| compound | space group | system | method | remark | result | expt. |
|---|---|---|---|---|---|---|
| CdZn3Te4 | P-43m | - | DFT-r2SCAN | - | theoretical density 5.636 g cm⁻³; mean distance to the closest neighbouring atom 2.680 Å; a-axis lattice constant 6.226 Å; Cd-site bond length averaged over the 4 nearest neighbours 2.800 Å | - |
| Mg<sub>3</sub>Ir<sub>2</sub>RuIn<sub>3</sub> | P-62m, #189 | - | DFT-r2SCAN | - | theoretical density 9.515 g cm⁻³; mean distance to the closest neighbouring atom 2.738 Å; a-axis lattice constant 7.586 Å; lattice constant c 3.162 Å; Ru-site bond length averaged over the 11 nearest neighbours 2.794 Å | - |
| NiNbP<sub>2</sub> | P6<sub>3</sub>/mmc, #194 | - | DFT-r2SCAN | - | theoretical density 6.321 g cm⁻³; mean distance to the closest neighbouring atom 2.357 Å; a-axis lattice constant 3.375 Å; lattice constant c 11.38 Å; Nb-site bond length averaged over the 8 nearest neighbours 2.616 Å | NiNbP2 (orthorhombic, Pnma): density = 6.25 g/cm³ (directly measured density) |
| ordered Sn<sub>0.5</sub>Si<sub>0.5</sub>S<sub>2</sub> | I-4, #82 | - | DFT-r2SCAN | - | theoretical density 2.997 g cm⁻³; mean distance to the closest neighbouring atom 2.176 Å; mean bond length at the Si site for 4-fold coordination 2.127 Å; mean bond length at the Sn site for 4-fold coordination 2.422 Å | - |
| MgV<sub>2</sub>Te<sub>4</sub> | C2/m, #12 | - | DFT-r2SCAN | - | theoretical density 5.825 g cm⁻³; mean distance to the closest neighbouring atom 2.761 Å; a-axis lattice constant 14.83 Å; b-axis length 4.002 Å; lattice constant c 6.759 Å; cell angle beta (conventional cell) 115.2 deg | - |
| Ba<sub>8</sub>Ni<sub>3</sub>Pt | R-3m, #166 | - | DFT-r2SCAN | - | theoretical density 4.626 g cm⁻³; mean distance to the closest neighbouring atom 3.091 Å; a-axis lattice constant 9.040 Å; lattice constant c 22.36 Å; mean bond length at the Pt site for 6-fold coordination 3.111 Å; mean bond length at the Ni site for 6-fold coordination 3.090 Å | - |
| Ca<sub>2</sub>Pd<sub>2</sub>Si | Immm, #71 | - | DFT-r2SCAN | - | theoretical density 5.141 g cm⁻³; mean distance to the closest neighbouring atom 2.710 Å; a-axis lattice constant 4.114 Å; b-axis length 5.599 Å; lattice constant c 9.006 Å; Ca-site bond length averaged over the 15 nearest neighbours 3.320 Å | - |
| Sc2ZrRu3Si3 | Amm2 | - | DFT-r2SCAN | - | theoretical density 6.748 g cm⁻³; mean distance to the closest neighbouring atom 2.553 Å; a-axis lattice constant 3.467 Å; b-axis length 11.80 Å; lattice constant c 6.842 Å; Zr-site bond length averaged over the 11 nearest neighbours 2.856 Å | - |
| Ta<sub>3</sub>C<sub>2</sub>As | P6<sub>3</sub>/mmc, #194 | - | DFT-r2SCAN | - | theoretical density 13.62 g cm⁻³; mean distance to the closest neighbouring atom 2.288 Å; a-axis lattice constant 3.220 Å; lattice constant c 17.43 Å; first-shell ⟨d⟩ at the Ta site 2.230 Å | - |
| LiCaAs | P4/nmm, #129 | - | DFT-r2SCAN | - | theoretical density 2.374 g cm⁻³; mean distance to the closest neighbouring atom 2.603 Å; a-axis lattice constant 5.105 Å; lattice constant c 6.545 Å; first-shell ⟨d⟩ at the Li site 2.451 Å | - |
| Ni<sub>5</sub>SiAs | P4/mmm, #123 | - | DFT-r2SCAN | - | theoretical density 8.128 g cm⁻³; mean distance to the closest neighbouring atom 2.368 Å; a-axis lattice constant 3.584 Å; lattice constant c 6.307 Å; Si-site bond length averaged over the 12 nearest neighbours 2.465 Å | - |
| Y<sub>2</sub>SnS<sub>4</sub> | C2/m, #12 | - | DFT-HSE06 | - | theoretical density 3.795 g cm⁻³; mean distance to the closest neighbouring atom 2.716 Å; a-axis lattice constant 14.98 Å; b-axis length 3.991 Å; lattice constant c 6.892 Å; cell angle beta (conventional cell) 115.5 deg | - |
| MgTiF<sub>6</sub> | Fm-3m, #225 | - | DFT-r2SCAN | - | theoretical density 2.722 g cm⁻³; mean distance to the closest neighbouring atom 1.881 Å; a-axis lattice constant 7.687 Å; Ti-site bond length averaged over the 6 nearest neighbours 1.867 Å | - |
| KRhO<sub>2</sub> | P-3m1, #164 | - | DFT-HSE06 | - | theoretical density 5.670 g cm⁻³; mean distance to the closest neighbouring atom 2.225 Å; a-axis lattice constant 3.132 Å; lattice constant c 5.998 Å; O-site bond length averaged over the 3 nearest neighbours 2.071 Å | - |
| Ni<sub>3</sub>SbSn<sub>2</sub> | P6/mmm, #191 | - | DFT-r2SCAN | - | theoretical density 8.648 g cm⁻³; mean distance to the closest neighbouring atom 2.620 Å; a-axis lattice constant 5.286 Å; lattice constant c 4.247 Å; Sb-site bond length averaged over the 6 nearest neighbours 2.643 Å | - |
| HfTeS4 | C2/m | - | HSE06+D3 | - | theoretical density 5.033 g cm⁻³; mean distance to the closest neighbouring atom 2.557 Å; a-axis lattice constant 13.58 Å; b-axis length 3.680 Å; lattice constant c 6.500 Å; cell angle beta (conventional cell) 118.1 deg | - |
| LaNiPtGa | R3m, #160 | - | DFT-r2SCAN | - | theoretical density 9.720 g cm⁻³; mean distance to the closest neighbouring atom 2.626 Å; a-axis lattice constant 4.271 Å; lattice constant c 15.00 Å; Pt-site bond length averaged over the 10 nearest neighbours 2.813 Å | - |
| Lu<sub>5</sub>N<sub>4</sub> | R-3m, #166 | - | r2SCAN+D3(BJ) | - | theoretical density 11.57 g cm⁻³; mean distance to the closest neighbouring atom 2.303 Å; a-axis lattice constant 3.351 Å; lattice constant c 41.20 Å; first-shell ⟨d⟩ at the Lu site 2.351 Å | - |
| Rb<sub>2</sub>PbCl<sub>6</sub> | Fm-3m, #225 | - | DFT-r2SCAN | - | theoretical density 3.597 g cm⁻³; mean distance to the closest neighbouring atom 2.784 Å; a-axis lattice constant 10.29 Å; Pb-site bond length averaged over the 6 nearest neighbours 2.539 Å | a = 10.22 Å (K2PtCl6 type (J1_1)) |
| BrCs2IORb2 | #107 | - | DFT-r2SCAN | - | theoretical density 3.775 g cm⁻³; mean distance to the closest neighbouring atom 3.048 Å; a-axis lattice constant 5.600 Å; lattice constant c 18.50 Å; mean bond length at the Br site for 9-fold coordination 3.840 Å; mean bond length at the I site for 9-fold coordination 3.903 Å | - |
| ZnSbSe | Pmn21 | - | DFT-r2SCAN | - | theoretical density 6.257 g cm⁻³; mean distance to the closest neighbouring atom 2.556 Å; a-axis lattice constant 3.674 Å; b-axis length 5.561 Å; lattice constant c 6.913 Å; Zn-site bond length averaged over the 6 nearest neighbours 2.740 Å | - |
| SbSO<sub>3</sub>F | P2<sub>1</sub>/m, #11 | - | DFT-PBEsol | - | theoretical density 3.590 g cm⁻³; mean distance to the closest neighbouring atom 1.688 Å; b-axis length 6.810 Å; lattice constant c 6.422 Å; Sb-site bond length averaged over the 7 nearest neighbours 2.396 Å | - |
| CdMoF<sub>6</sub> | R-3, #148 | - | DFT-r2SCAN | doubtful: two programs disagree under PBEsol | theoretical density 4.540 g cm⁻³; a-axis lattice constant 5.219 Å | - |
| FeTaF<sub>6</sub> | Fm-3m, #225 | +2% uniaxial strain along [001] | DFT-r2SCAN | - | theoretical density 4.426 g cm⁻³; mean distance to the closest neighbouring atom 1.970 Å; d<sub>min</sub>(Ta–first shell) 1.951 Å; distance from tantalum to the furthest atom in its first coordination sphere 1.965 Å; strain averaged over the two transverse directions -0.162 % | - |
| Co<sub>2</sub>CrS<sub>4</sub> | P-42m, #111 | - | r2SCAN+rVV10 | doubtful | theoretical density 3.646 g cm⁻³; mean distance to the closest neighbouring atom 2.165 Å; a-axis lattice constant 5.154 Å; lattice constant c 5.110 Å; mean bond length at the Co site for 4-fold coordination 2.206 Å | - |
| Ca<sub>2</sub>CoNiIn<sub>4</sub> | Amm2, #38 | - | DFT-r2SCAN | doubtful: a missing or small moment may come from starting with too little spin, or none | theoretical density 6.408 g cm⁻³; mean distance to the closest neighbouring atom 2.722 Å; a-axis lattice constant 7.557 Å; b-axis length 4.302 Å; lattice constant c 10.47 Å; Co-site bond length averaged over the 9 nearest neighbours 2.818 Å | - |
| MgYNO | P4/mmm, #123 | - | DFT-HSE06 | - | theoretical density 4.732 g cm⁻³; mean distance to the closest neighbouring atom 2.249 Å; a-axis lattice constant 3.343 Å; lattice constant c 4.498 Å; Mg-site bond length averaged over the 6 nearest neighbours 2.325 Å | - |
| InWN<sub>3</sub> | R3c, #161 | - | DFT-r2SCAN | - | theoretical density 9.335 g cm⁻³; mean distance to the closest neighbouring atom 1.927 Å; a-axis lattice constant 5.372 Å; lattice constant c 14.55 Å; In-site bond length averaged over the 6 nearest neighbours 2.281 Å | - |
| PbSn4O9 | C2 | - | DFT-HSE06 | - | theoretical density 6.227 g cm⁻³; mean distance to the closest neighbouring atom 1.988 Å; a-axis lattice constant 7.904 Å; b-axis length 11.73 Å; lattice constant c 5.315 Å; cell angle beta (conventional cell) 116.6 deg | - |
| Sr<sub>2</sub>Mg<sub>4</sub>Pt<sub>2</sub>SnPb | Amm2, #38 | - | DFT-r2SCAN | - | theoretical density 6.562 g cm⁻³; mean distance to the closest neighbouring atom 2.835 Å; a-axis lattice constant 6.466 Å; b-axis length 6.465 Å; lattice constant c 11.97 Å; mean bond length at the Sn site for 5-fold coordination 2.895 Å | - |
| ReNi<sub>5</sub> | P-62m, #189 | - | DFT-r2SCAN | - | theoretical density 12.00 g cm⁻³; mean distance to the closest neighbouring atom 2.497 Å; a-axis lattice constant 4.329 Å; lattice constant c 4.089 Å; Re-site bond length averaged over the 12 nearest neighbours 2.502 Å | - |
| Ag<sub>2</sub>GeSeTe | P2<sub>1</sub>/m, #11 | - | DFT-r2SCAN | - | theoretical density 6.794 g cm⁻³; mean distance to the closest neighbouring atom 2.636 Å; a-axis lattice constant 7.107 Å; b-axis length 4.094 Å; lattice constant c 8.437 Å; cell angle beta (conventional cell) 99.75 deg | - |